DFT results

* alpha-Al2O3 (R-3c), Ca on Al's site next to N on O's site, in its lowest form at each charge: r²SCAN (remark: not checked against measurements) relaxation volume of the defect with charge 0 14.6 Å3, rate of change of formation energy with (001) in-plane biaxial tensile strain at charge 0 -360 meV/%, dE_f/dε for uniaxial stress ∥ [100] (ε > 0 in tension, q = 0, min. over orientations) -202 meV/%, dE_f/dε for uniaxial stress ∥ [100] (ε > 0 in tension, q = 0, max. over orientations) -80 meV/%